Calculated properties

DFT (PBEsol) run on RuCuCo (space group P3m1) finished: ΔHf = 0.22 eV per atom
AM05 run on cubic Rb2MnF6, -1.6% biaxial strain in the (111) plane finished: maximum atom-resolved spin moment = 2.625 μ_B, energy relative to the unstrained structure = 1.074 meV atom⁻¹, half-trace of the in-plane stress tensor (compression negative) = -0.631 GPa
PET-OMat-S (machine-learned potential) run on Ge3Si3N8 (space group R-3m), +1.2% uniaxial strain along [1-100] finished: volume per atom = 9.4 Å³ per atom
DFT (PBE) run on TiSiO4 (space group P-6m2) finished: calculated density = 1.853 g cm⁻³, mean nearest-neighbour distance = 1.674 Å, lattice parameter a = 5.629 Å, c lattice constant = 9.142 Å, average of the 4 shortest interatomic distances from the Ti site = 1.812 Å
revTPSS run on InAlSb2 (space group P-4m2), on the lattice of GaAlSb2 finished: calculated bandgap = 0.79 eV
DFT (PBE) run on W2Nb2Se7Te (space group Pm), +1.5% biaxial strain in the (001) plane finished: DOS near EF (about ±0.4 eV) = 0.453 states/eV per atom
DFT (PBEsol) run on AuCuGa2O4 (space group P-6m2), at 9 GPa finished: lattice parameter a = 2.926 Å, c lattice constant = 11.78 Å, calculated density = 8.823 g cm⁻³, mean nearest-neighbour distance = 1.922 Å, smallest first-neighbour distance of gallium = 1.963 Å, longest Ga bond length in the first coordination shell = 1.969 Å
MS2 run on LiPdGa2 (space group Fm-3m) finished: calculated bandgap = 0.00 eV
PET-OMAD-S (machine-learned potential) run on Ge3Si (space group P3m1) finished: lowest zone-center optical phonon frequency (negative if imaginary) = 51.14 1/cm
DFT-LDA run on KNaH2 (space group P4/mmm), +4.5% shear strain between [110] and [001] finished: energy relative to the unstrained structure = 1.568 meV atom⁻¹, τ_shear = 0.652 GPa
DFT (PBEsol) run on Co2Pd2Mn (space group R3m) finished: ΔHf = 0.11 eV per atom
r2SCAN+D3(BJ) run on Bi2Te2Se, 2D form, +2.4% biaxial strain in its plane finished: me* = 0.10 m₀
DFT (PBEsol) run on Al2SeS, 2D form (remark: doubtful) finished: ionisation energy = 6.08 eV
MACE-MPA-0 (machine-learned potential) run on H2MnO2, 2D form, +1% biaxial strain in its plane (remark: without LO-TO splitting) finished: top zone-centre optical mode = 3720 1/cm
PET-MAD-S 1.6 (machine-learned potential) run on SiGe (space group Pmma), -1.2% biaxial strain in the (100) plane finished: energy relative to the unstrained structure = 3.325 meV atom⁻¹, half-trace of the in-plane stress tensor (compression negative) = -2.061 GPa
DFT (PBEsol) run on NbN (space group P63mc) (remark: doubtful: it includes the strain energy of another functional's geometry) finished: energy difference ΔE vs. the rock salt (B1) structure = 283.6 meV atom⁻¹
PBEsol+U run on Ti4InAlO2 (space group P-6m2), -1.6% biaxial strain in the (10-10) plane finished: DOS near EF (about ±0.2 eV) = 0.613 states/eV per atom
DFT (PBEsol) run on Fe7Pt (space group Cmmm) finished: ΔHf = -0.01 eV per atom
MACE-MPA-0 (machine-learned potential) run on InAl3O6 (space group Cm) finished: ΔHf = -2.66 eV per atom
PET-OMat-S (machine-learned potential) run on Ru5Cu2Al3 (space group P2/m) (remark: without LO-TO splitting) finished: top zone-centre optical mode = 334 1/cm
DFT (PBEsol) run on InGaAlN3 (space group P3m1), +2.4% uniaxial strain along [0001] finished: volume per atom = 12.6 Å³ per atom
DFT (PBEsol) run on Hf2ZrNbO8 (space group P-4m2), +0.5% biaxial strain in the (110) plane finished: energy relative to the unstrained structure = 0.552 meV atom⁻¹, half-trace of the in-plane stress tensor (compression negative) = 2.037 GPa
DFT (PBE) run on M'-LuTaO4 (space group P2/c), +1% biaxial strain in the (001) plane finished: hole conductivity effective mass (directional harmonic mean) = 2.199 m₀
MS2 run on Pb3SeTe2 (space group P-3m1) finished: volume per atom = 31.7 Å³ per atom